With r2SCAN, we obtain for the (010) surface of Nb2WVO8 (Cmm2) (6.8 Å film) (remark: not the ground state; doubtful) a N(EF) of 0.221 states/eV per atom.
With PBE, we obtain for the (001) face of nickel (Ni) (5.3 Å film) (remark: doubtful) a N(EF) of 1.687 states/eV per atom.
Calculations on the (001) face of orthorhombic PdAg₂ (Immm) (8.6 Å film) with PBEsol yield a N(EF) of 0.283 states/eV per atom.
With r2SCAN, we obtain for a sheet of SbGaSe2Te (R3m) (2 layers) a N(EF) of 0.147 states/eV per atom.
With LDA, we obtain for a sheet of NbSnSeS3 (Pm) (2 layers) a N(EF) of 0.457 states/eV per atom.
Calculations on monoclinic TiSnSe₄ (P2/m) with LDA yield a N(EF) of 0.302 states/eV per atom.
With PBE, we obtain for cubic ScTaRu₂ (Fm3̄m) a N(EF) of 0.113 states/eV per atom.
Calculations on the (101) face of δ′-dititanium nitride (I4₁/amd) (11.2 Å film) with r2SCAN yield a N(EF) of 0.689 states/eV per atom.
Calculations on the (112̄0) face of trigonal TiCrSe₂ (P3̄m1) (3.6 Å film) with PBEsol yield a N(EF) of 0.773 states/eV per atom, a spin polarization around the Fermi energy of -17.04 % and a maximum spin magnetic moment on a single atom of 3.116 μ_B.
With LDA, we obtain for a nanosheet of 2H-vanadium(IV) telluride (1 layer) a N(EF) of 0.361 states/eV per atom, a spin polarization around the Fermi energy of -14.91 % and a maximum spin magnetic moment on a single atom of 0.872 μ_B.
With RPBE, we obtain for wolfram (W) a N(EF) of 0.409 states/eV per atom and a Fermi-surface average of vF of 8.120 10⁵ m/s.
Calculations on tetragonal SnCuO₂ (P4mm) with r²SCAN+D3(BJ)-ATM (remark: doubtful: it relaxed to a cell whose proportions differ from the given one's by over 8%) yield a N(EF) of 0.214 states/eV per atom and a Fermi-surface average of vF of 5.573 10⁵ m/s.
With PBE, we obtain for a nanosheet of trigonal HfSeTe (P3m1) (1 layer) a N(EF) of 0.235 states/eV per atom.
Calculations on the (111) face of fluorite-type nickel disilicide (12.4 Å film) with PBE yield a N(EF) of 0.343 states/eV per atom.
With r²SCAN+SOC, we obtain for the (010) face of orthorhombic ZrNb₂ (Fmmm) (4.9 Å film) (remark: doubtful) a N(EF) of 1.615 states/eV per atom.
With rev-vdW-DF2, we obtain for ZrTi2N3 (Immm) a N(EF) of 0.426 states/eV per atom.